Computed values

| crystal | space group | system | theory | result |
|---|---|---|---|---|
| LaHfNO2 | Pmma | - | r2SCAN | electron effective mass 0.56 m_e |
| titanium platinum selenide (TiPtSe4) | P-3m1 | -2% biaxial strain in the (0001) plane | rev-vdW-DF2 | volume 21.2 Å³/atom |